Calculated properties

Crystal & Space group & System & Theory & Remark & Result \\
\hline
orthorhombic CuScZrSe$_4$ & Imma & conduction electrons & HSE06 with spin–orbit coupling & - & thermoelectric power (TEP) at 300 K with doping of 1e+18 per cubic centimetre -304 uV/K; thermoelectric power (TEP) at 300 K with doping of 1e+19 per cubic centimetre -130 uV/K; thermoelectric power (TEP) at 300 K with doping of 1e+20 per cubic centimetre -47 uV/K \\
rhombohedral CaSeF$_6$ & R-3 & conduction electrons & r2SCAN with spin–orbit coupling & - & thermoelectric power (TEP) at 300 K with doping of 1e+18 per cubic centimetre -718 uV/K; thermoelectric power (TEP) at 300 K with doping of 1e+19 per cubic centimetre -520 uV/K; thermoelectric power (TEP) at 300 K with doping of 1e+20 per cubic centimetre -325 uV/K; thermoelectric power (TEP) at 300 K with doping of 1e+21 per cubic centimetre -150 uV/K \\
monoclinic InNbO$_4$ (indium orthoniobate) & P2/c & - & r²SCAN & - & highest polar LO phonon frequency 823 1/cm \\
tetragonal Tl$_2$HgSiSe$_4$ & I-42m & - & r2SCAN+rVV10 and r2SCAN & - & strongest infrared line wavenumber 395 1/cm; integrated intensity of the strongest infrared absorption band 619 km/mol; combined IR intensity of all vibrational modes 1857 km/mol; highest polar LO phonon frequency 415 1/cm \\
monoclinic Ca$_6$Co$_3$FeO$_{12}$ & C2 & - & r2SCAN+U & without LO-TO splitting & highest Γ-point phonon frequency 657 1/cm \\
α-IrSn$_4$ & - & absolute temperature 300 K & r²SCAN & metallic, and in good metals electrons carry most of the heat; the lattice part leaves out scattering by electrons, so may be too high & κ$_{ph}$ ∥ a 2.8 W/m-K; κ$_{ph}$ ∥ b 2.8 W/m-K; lattice thermal conductivity along the c axis 3.3 W/m-K \\
CdZnO2 & Pmn21 & - & HSE06 with spin–orbit coupling & - & number density of carriers of each sign without doping at 900 K 7.7e+15 cm^-3 \\
hexagonal Gd$_3$CuGeS$_7$ & P6$_3$ & - & r2SCAN and HSE06 & - & ion-clamped dielectric constant 6.70; ionic dielectric constant 8.73; refractive index n 2.59; birefringence 0.037; electronic zero-frequency reflectivity R(0) 0.196; electronic polarizability 39.1 Å³ per formula unit \\
orthorhombic Ba$_2$AlSnS$_5$ & Cmc2$_1$ & - & r2SCAN+rVV10 & has imaginary modes; may be too low, without LO-TO splitting & upper limit of the phonon spectrum 480 1/cm \\
luzonite-type InGa$_3$As$_4$ & - & - & r2SCAN and r2SCAN+rVV10 & - & highest polar LO phonon frequency 276 1/cm \\
LiYW2O8 & P2/c & at 300 K & r²SCAN & - & κ$_{ph}$ ∥ a 2.6 W/m-K; κ$_{ph}$ ∥ b 1.3 W/m-K; lattice thermal conductivity along the c axis 1.9 W/m-K \\
rhombohedral CaMn$_2$SnO$_6$ & R3 & absolute temperature 300 K & r2SCAN+U & - & frequency at which the normalised accumulated lattice thermal conductivity for 100 nm crystallites reaches 50% 90 1/cm; frequency at which the normalised accumulated lattice thermal conductivity for 100 nm crystallites reaches 90% 203 1/cm \\